DFT results

r2SCAN predicts that Sb substituting for Pb (next to 5 S and 1 Te) in Pb7S5Te2 (P-1) (1 in 14) has a substitution energy of 1.61 eV.
SCAN predicts that In_Pd (site 1 of 2) in Pd3Ni4Ge4Si (Fmm2) (on 1 of 6 sublattice sites) (remark: doubtful: it includes the strain energy of another functional's geometry) has a substitution energy of 1.36 eV.
PET-OMAD-S (machine-learned potential) predicts that As_Sb in aluminium antimonide (on 1 of 16 sublattice sites) has a substitution energy of -0.49 eV.
r2SCAN gives Sb_Ge (next to 4 Ge) in Ge2Si (I-4m2) (on 1 of 20 sublattice sites) a substitution energy of 1.09 eV.
LDA gives Ta_Nb in columbium carbide (I4/mmm) (+0.75% (001) epitaxial strain, dopant fraction 1/16) (remark: doubtful: it includes the strain energy of another functional's geometry) a substitution energy of -0.08 eV.
WC predicts that Nb substituting for Zr in HfZr2N3 (P-3m1) (1 in 8) (remark: doubtful: it includes the strain energy of another functional's geometry) has a substitution energy of 1.58 eV.
PBEsol+D3(BJ) predicts that Mg substituting for Ga (site 1 of 3) in InGa3O6 (R3) (1 in 12) (remark: doubtful: it includes the strain energy of another functional's geometry) has a substitution energy of 0.18 eV.
PBE predicts that Hf substituting for Zr in ZrWCO (R3m) (1 in 7) (remark: doubtful: it includes the strain energy of another functional's geometry) has a substitution energy of -0.26 eV.
PBE gives Cl_C in rock-salt hafnium(IV) carbide (Fm-3m) (on 1 of 16 sublattice sites) a substitution energy of 0.79 eV.
LDA predicts that As_P in LiFeP (P4/nmm) (on 1 of 8 sublattice sites) (remark: doubtful: it includes the strain energy of another functional's geometry) has a substitution energy of 0.81 eV.
PBE+D3 gives O substituting for N in willemite-II Si3N4 (I-43d) (1 in 16) (remark: doubtful: it includes the strain energy of another functional's geometry) a substitution energy of 0.84 eV.
PBE+D3 predicts that S_Cl in common salt (on 1 of 16 sublattice sites) (remark: doubtful: it includes the strain energy of another functional's geometry) has a substitution energy of 3.55 eV.
PBE predicts that Sn substituting for Al (next to 8 Al, 3 Hf and 1 Nb) in HfNbAl6 (C2/m) (1 in 18) has a substitution energy of 0.51 eV.
MACE-MPA-0+D3(BJ) (machine-learned potential) predicts that Ge_Sb in Al3As2Sb (P3m1) (on 1 of 4 sublattice sites) has a substitution energy of 0.52 eV.
PBEsol predicts that Au substituting for Ni in NiCr2O4 (I41/amd) (1 in 4) has a substitution energy of 2.27 eV.
LDA gives Pb_Al (next to 4 Al, 5 Ta and 3 Ti) in TiTaAl2 (C2/m) (on 1 of 18 sublattice sites) a substitution energy of 1.63 eV.